SevenNet-l3i5 (machine-learned potential) run on CsGaS2-mC16 [C2/c] finished: energy of formation = -1.07 eV per atom
EAM (force field) run on Co-Al-Fe compound Co4Al3Fe [Im-3m, no. 229] finished: shear modulus (Hill average) = 53.75 GPa, Young's modulus (Hill average) = 144.8 GPa, highest zone-centre vibration of the computed cell = 375.8 cm⁻¹, energy of mixing from CoFe and CoAl in the Pm-3m structure = -61.47 meV/atom
PET-OMat-S (machine-learned potential) run on 3C-SiC [F-43m], B substituting for C, 1 in 27 finished: substitution energy = 2.08 eV
GGA-PBE run on rock-salt YBi [Fm-3m], (001) surface, 19.0 Å film finished: surface energy = 0.47 J/m²
DFT-LDA run on yttrium scandium aluminum nitride YScAl3N5 [Cm, no. 8] finished: mean electron mass = 0.42 electron masses
rev-vdW-DF2 run on WMoSeTe3 [P3m1, no. 156], Cl atom occupying a Se lattice site (Cl_Se), 1/4 substitution finished: theoretical gap between filled and empty levels = 0.000 eV
GGA-PBE run on ε-FeSi [P213], (001) surface, 6.7 Å film (remark: doubtful) finished: mean distance to the nearest neighbour = 2.312 Å, distance between the film's outermost nuclei = 5.198 Å, shortest distance between two atoms = 2.301 Å
GGA-PBE run on zirconium titanium nitride Zr3Ti2N5 [C2/m, no. 12], (100) slab, 3.5 Å thin film finished: theoretical band gap = 0.00 eV